Calculated properties

compound; symmetry; system; functional; remark; result
MgHg2Te3; Imm2; (1 0 0) facet, 9.2 Å film; MACE-MPA-0 (machine-learned potential); -; surface energy 0.15 J/m²
V5Al2C3; R-3m; neutral Va(V) center (site 3 of 3), 40-atom cell, from the pure elements; optPBE-vdW; doubtful: it includes the strain energy of another functional's geometry; formation energy 3.09 eV
MgPtTe; F-43m; neutral Va(Mg) center, 24-atom cell; DFT (r2SCAN); -; "mean outward shift of the defect site's first shell of neighbours 0.117 Å; largest shift of a host atom 0.117 Å"
alpha-elemental tin; -; Mg(Sn) center, 1 in 32; DFT (r2SCAN); -; substitution energy 0.82 eV
AuAg4; I4/m; -; DFT (r2SCAN); -; "lattice constant a 6.481 Å; lattice constant c 4.133 Å; density 12.02 g/cm³; mean distance to the nearest neighbour 2.895 Å; shortest distance between two atoms 2.895 Å"
La3AuZn2; -; (110) film, about 8 Å thick, with Ag for the outermost Au; DFT (r2SCAN); -; density of states within about 0.2 eV of the Fermi level 1.027 states/eV per atom
BaAlGeF; P4/nmm; (1 0 1) facet, 7.7 Å film; DFT (r2SCAN); -; electron affinity 2.03 eV
Cu3Au-type Pt3In; -; Cd(Pt) center, 1 in 24; DFT (LDA); doubtful: it includes the strain energy of another functional's geometry; substitution energy -0.21 eV